Calculations on the point defect V_B (q = 0) in MgB₂N₂ in R3̄m with r2SCAN+rVV10 with the RPA's correction yield a RPA-corrected E_f(V_B) of 2.52 eV.